Calculated properties

formula; symmetry; system; functional; remark; result
Ga₄MgYb(112̄0) surface; P6̄m2; 10.9 Å film; DFT (r2SCAN); doubtful; mean density of states in a window of roughly ±0.2 eV centred on E_F 0.662 states/eV per atom
Ir5GaAl4; P4/mmm; -; rMS-RPBEl; -; mean density of states in a window of roughly ±0.4 eV centred on E_F 0.380 states/eV per atom
Ga₂Ru(001) surface; Fddd; 8.7 Å film; MACE-MPA-0 (machine-learned potential); -; surface formation energy 1.3 J/m^2
Fe₅NiPt₄; Pmmm; -; DFT (PBEsol); -; enthalpy of formation -0.2 eV atom⁻¹
fluorite-type Al₂Pt; Fm3̄m; substitutional palladium impurity at the platinum site, 1 in 8; vdW-DF3-opt1; -; mean density of states in a window of roughly ±0.4 eV centred on E_F 0.387 states/eV per atom
BiNa₂Rb; Pmmn; -; r²SCAN+rVV10; -; enthalpy of formation -0.5 eV atom⁻¹
Ti5Si3; P63/mcm; Nb substituting for Ti (15-fold site), 10% Nb; HSEsol; -; mean density of states in a window of roughly ±0.4 eV centred on E_F 0.453 states/eV per atom
AsBrS; P2₁/m; 2D sheet, 2 layers; TASK; -; electron affinity (EA) 4.4 eV